Task: estimate the rev-vdW-DF2 result for the band of the Si-O stretch of OH bonded to Hf and Si (one mode per cell) at the reacting site before the step O-Hf(OMe)3* → O-HfH(OMe)2* + H2C=O (earlier: Hf(OMe)4 monomer binds at O-H and loses OMe as MeOH) on α-cristobalite SiO2(101) with 4.9 single silanols per nm² (1.6 nm² cell) (remark: not checked against measurements).
Answer: IR band intensity per simulation cell (electric field along the surface normal) 57 km/mol